Simulation summary

[PBE0-D3(BJ) on r2SCAN+rVV10 geometries] TeO2 in non-crystalline form, reaction Te-O + H2O → Te-OH + H-O of one molecule with one Te-O bond, one scissile bond of 2.13 Å selected for a low-lying transition state, with 4 O around the target Te and 2 Te around the leaving O, whose other bond is at 112° to it (remark: not checked against measurements; a learned potential made the glass; other bonds change too): relative energy ΔE of the reactant complex (free gas + empty glass = 0) = -0.60 eV
[PBE0-D3(BJ) on r2SCAN+rVV10 geometries] Si2N2O in non-crystalline form, reaction Si-O + H2S → Si-SH + H-O of one molecule with one Si-O bond, at a typical Si–O–Si linkage of 114°, breaking bond 1.64 Å, target Si bonded to 1 O and 3 N, leaving O to 2 Si (remark: not checked against measurements; a learned potential made the glass; other bonds change too): relative energy ΔE of the reactant complex (free gas + empty glass = 0) = 1.15 eV
[r2SCAN+rVV10] densified SiO2 glass, reaction Si-O + NH3 → Si-NH2 + H-O of one molecule with one Si-O bond, one scissile bond of 1.65 Å selected for a low-lying transition state, with 4 O around the target Si and 2 Si around the leaving O, whose other bond is at 123° to it (remark: not checked against measurements; the glass is a bond-switching model): relative energy ΔE of the reactant complex (free gas + empty glass = 0) = -0.63 eV
[PBE0-D3(BJ) on r2SCAN+rVV10 geometries] amorphous GeSe2, reaction Ge-Se + HF → Ge-F + H-Se of one molecule with one Ge-Se bond, at one 2.37 Å bond picked as typical, with the attacked Ge bonded to 4 Se, and the leaving Se to 2 Ge at an angle of 98° to the bond (remark: not checked against measurements; a learned potential made the glass): relative energy ΔE of the reactant complex (free gas + empty glass = 0) = -0.35 eV
[r2SCAN+rVV10] SiN:H (Si-rich, amorphous, H content 13 at.%, model Si52N56H16), reaction Si-H + H2 → Si-H + H2 of one molecule with one Si-H bond, at one 1.5 Å bond picked for a low transition state, with the attacked Si bonded to 1 H, 1 N and 2 Si, and the leaving H to 1 Si (remark: not checked against measurements; the glass is a bond-switching model): relative energy ΔE of the reactant complex (free gas + empty glass = 0) = 1.39 eV
[rev-vdW-DF2 on r2SCAN+rVV10 geometries] amorphous organosilicate dielectric (SiCOH) with a CH2 bridge fraction of 0.25 (model composition Si32C16O48H32), reaction Si-O + H2S → Si-SH + H-O of one molecule with one Si-O bond, for one representative 1.63 Å Si–O bond, attacked Si coordinated by 4 O, leaving O by 2 Si, Si–O–Si angle 144° (remark: not checked against measurements; the glass is a bond-switching model): relative energy ΔE of the reactant complex (free gas + empty glass = 0) = -0.49 eV
[rev-vdW-DF2 on r2SCAN+rVV10 geometries] WO3 in non-crystalline form, reaction W-O + H2S → W-SH + H-O of one molecule with one W-O bond, at one 1.7 Å bond picked for a low transition state, with the attacked W bonded to 4 O, and the leaving O to 1 W (remark: not checked against measurements; a learned potential made the glass; other bonds change too; its cells are open ones, with large voids; the search is unsure in glasses with a metal): relative energy ΔE of the reactant complex (free gas + empty glass = 0) = -0.73 eV
[r2SCAN on r2SCAN+rVV10 geometries] amorphous silicon oxycarbide with 9% C and no H (modelled as Si42C10O64), reaction Si-O + HBr → Si-Br + H-O of one molecule with one Si-O bond, at one 1.68 Å bond picked for a low transition state, with the attacked Si bonded to 3 O and 1 C, and the leaving O to 2 Si at an angle of 125° to the bond (remark: not checked against measurements; the glass is a bond-switching model): relative energy ΔE of the reactant complex (free gas + empty glass = 0) = -0.20 eV
[r2SCAN+rVV10] Al2SiO5 in non-crystalline form, reaction Al-O + HCl → Al-Cl + H-O of one molecule with one Al-O bond, at one representative 1.81 Å Al–O bond, attacked Al coordinated by 4 O, leaving O by 1 Si and 2 Al at 112° and 122° to that bond (remark: not checked against measurements; a learned potential made the glass; other bonds change too; the search is unsure in glasses with a metal): relative energy ΔE of the reactant complex (free gas + empty glass = 0) = -0.18 eV
[PBE0-D3(BJ) on r2SCAN+rVV10 geometries] GeSe in non-crystalline form, reaction Ge-Se + H2O → Ge-OH + H-Se of one molecule with one Ge-Se bond, one scissile bond of 2.52 Å selected for a low-lying transition state, with 3 Se around the target Ge and 2 Ge around the leaving Se, whose other bond is at 89° to it (remark: not checked against measurements; a learned potential made the glass): relative energy ΔE of the reactant complex (free gas + empty glass = 0) = -0.37 eV
[rev-vdW-DF2 on r2SCAN+rVV10 geometries] ZnSnO3 in non-crystalline form, reaction Sn-O + NH3 → Sn-NH2 + H-O of one molecule with one Sn-O bond, at one representative 2.03 Å Sn–O bond, attacked Sn coordinated by 6 O, leaving O by 1 Zn and 2 Sn at 106° and 128° to that bond (remark: not checked against measurements; a learned potential made the glass; other bonds change too; the search is unsure in glasses with a metal; the energy may include a settling of the glass): relative energy ΔE of the reactant complex (free gas + empty glass = 0) = 1.47 eV
[rev-vdW-DF2 on r2SCAN+rVV10 geometries] Zr2Al2O7 in non-crystalline form, reaction Zr-O + NH3 → Zr-NH2 + H-O of one molecule with one Zr-O bond, single 2.17 Å bond chosen for low E_TS, 7 O around the attacked Zr, 1 Al and 2 Zr around the leaving O, whose other bonds make 99° and 138° with this one (remark: not checked against measurements; a learned potential made the glass; the search is unsure in glasses with a metal): relative energy ΔE of the reactant complex (free gas + empty glass = 0) = -0.01 eV
[r2SCAN on r2SCAN+rVV10 geometries] hydrogenated amorphous silicon carbide (SiC:H) with 42% H (modelled as Si40C44H60), reaction Si-CH3 + H2S → Si-SH + CH4 of one molecule with one Si-CH3 bond, at one 1.87 Å bond picked for a low transition state, with the attacked Si bonded to 1 H and 3 C, and the leaving C to 3 H and 1 Si at angles of 107°, 112° and 114° to the bond (remark: not checked against measurements; the glass is a bond-switching model): relative energy ΔE of the reactant complex (free gas + empty glass = 0) = 0.29 eV
[r2SCAN on r2SCAN+rVV10 geometries] Hf2Si2O5N2 in non-crystalline form, reaction Hf-O + NH3 → Hf-NH2 + H-O of one molecule with one Hf-O bond, at one 1.89 Å bond picked as typical, with the attacked Hf bonded to 3 O and 2 N, and the leaving O to 1 Si and 1 Hf at an angle of 157° to the bond (remark: not checked against measurements; a learned potential made the glass; the search is unsure in glasses with a metal): relative energy ΔE of the reactant complex (free gas + empty glass = 0) = -0.35 eV